## Fe2CoNi (11-20) [R3m], 3.7 Å film
DFT-HSE06 results
remark: doubtful: it includes the strain energy of another functional's geometry
surface formation energy: 1.8 J/m²